Computed values

HSE06 gives a Si dangling bond (backed by three Si, a model of the Pb1 centre) with added F near the interface of nitrided SiO2 on Si(001) (0.6 Å into the Si from interface 2) (remark: one site in one model; shallow levels aren't counted; a lower structure may be missing) a thermodynamically stable charge state across the entire band gap of Si of 0.00 e.